monoclinic Ga2GeSiO7 [#8] by GGA-PBE (remark: doubtful: it includes the strain energy of another functional's geometry) → ΔEf -2.0 eV atom⁻¹
tetragonal MnZnO2 [#141] by GGA-PBEsol → ΔEf -1.5 eV atom⁻¹
rhombohedral SnZnTeSe [#160] by GGA-PBE → ΔEf -0.4 eV atom⁻¹
trigonal IrRhNiAl3 [#156] by r²SCAN (remark: doubtful: it includes the strain energy of another functional's geometry) → ΔEf -0.9 eV atom⁻¹
tetragonal BaAl2PbO6 [#123] by GGA-PBEsol (remark: doubtful: it includes the strain energy of another functional's geometry) → ΔEf -2.3 eV atom⁻¹
trigonal YInGa2O6 [#164] by r²SCAN (remark: doubtful: it includes the strain energy of another functional's geometry) → ΔEf -2.4 eV atom⁻¹
ZnHfO3 [R3c] by RPBE (remark: doubtful: it includes the strain energy of another functional's geometry) → ΔEf -2.5 eV atom⁻¹
PbCa3O4 [C2/m] by PBE+D3(BJ) (remark: doubtful: it includes the strain energy of another functional's geometry) → ΔEf -2.5 eV atom⁻¹